Task: estimate the DFT (r2SCAN) result for the (201) surface of ZrPdSn (Pnma).
Answer: vacuum work function 4.0 eV

Task: estimate the r²SCAN+U result for double perovskite strontium ferromolybdate (I4/m).
Answer: maximum local moment m_max 3.95 Bohr magnetons, spontaneous magnetization 0.38 T, abs((N_↑ − N_↓)/(N_↑ + N_↓)) at EF 100 % and magnetic energy difference ΔE = E_other − EFM (lowest-energy other order) 10 meV per magnetic atom
Experiment gives it a saturation magnetisation of 0.339 T (tetragonal double perovskite, low temperature).

Q: What does DFT (r2SCAN) give for LN (R3) (spin-unpolarized)?
A: The crystal density is 4.38 g/cm3 and the E_coh is 6.06 eV/atom.
When LiNbO3 (R3c) is measured, the density is 4.64 g/cm³ (298 K).

Task: estimate the r²SCAN+rVV10 result for caesium telluride (Fm-3m).
Answer: crystal density 3.76 g/cm3, formation energy ΔEcp relative to the most competing phases 20 meV/atom and E_coh 2.59 eV/atom
In experiments on Cs2Te (Pnma), the density is 4.3 g/cm³ (pycnometric).

Q: What does DFT (r2SCAN) give for the (001) surface of BaAu2P4 (Fddd)?
A: The IP is 2.3 eV.

Task: estimate the r²SCAN+rVV10 result for palladium(II) nitrate (P2_1/c).
Answer: energy per unit area required to peel a layer from the bulk 21.4 meV/Å^2 and exfoliation energy per unit area without the van der Waals term 8.12 meV/Å^2

Task: estimate the DFT (r2SCAN) result for Ca2ZnSi2O7 (P-42_1m).
Answer: shear modulus of elasticity 40 GPa and tensile modulus 105 GPa

Task: estimate the DFT (r2SCAN) result for a (110)-oriented surface of Cu3Au2 intermetallic (I4/mmm).
Answer: specific surface energy 1.2 J/m²
Measurements on Cu0.6Au0.4 (alloy) find a mean surface energy of 0.93 J/m² (1123 K).

Task: estimate the r²SCAN+rVV10 result for the (11-1) surface of KAg2Te2 (P21/m).
Answer: vacuum work function 4.8 eV

Task: estimate the HSE06, as a correction to r²SCAN+rVV10 result for the (102) surface of defect chalcopyrite ZnGa2Se4 (I-4) (atoms: as cut).
Answer: ionisation energy calculated with HSE06 5.90 eV and E_vac − EC (HSE06) 3.35 eV

Q: What does HSE06 with spin-orbit coupling where it matters, at 300 K give for BaTe2O6 (Cmcm)?
A: The HSE06 electron DOS mass is 1.15 mₑ.

Q: What does DFT (r2SCAN) give for In4SeS5 (Imma)?
A: The bulk modulus B0 is 56 GPa.

Q: What does DFT (r2SCAN) give for CdIn2GeAs4 (I-4)?
A: The average volume per atom is 27 Å³/atom.

Q: What does hybrid DFT (HSE06) give for trigonal magnesium arsenide?
A: The heat of formation is -0.7 eV/atom.
When Mg3As2 (phase not stated) is measured, the formation enthalpy is -440 kJ/mol, or -0.91 eV/atom (298 K, Knudsen effusion mass spectrometry).

Task: estimate the DFT (r2SCAN) result for FeB2O4 (P2_1/c).
Answer: heat of formation -2.2 eV/atom

Task: estimate the DFT (r2SCAN) result for a (110)-oriented surface of TiOsGe (titanium osmium germanide) (Ima2).
Answer: specific surface energy 2.0 J/m²